Simulation summary

elementary step *BF → *B + *F on Ru(0001)
functional: harmonic transition-state theory on optB88-vdW//rev-vdW-DF2
remark: the same calculation in rev-vdW-DF2 missed its lab check on barriers
log10 of the forward rate constant in s⁻¹ at 200 °C: -8.3
log10 of the forward rate constant in s⁻¹ at 300 °C: -4.7
log10 of the forward rate constant in s⁻¹ at 400 °C: -2.1
log10 of the reverse reaction rate per site in s⁻¹ at unit coverages and 300 °C: 7.0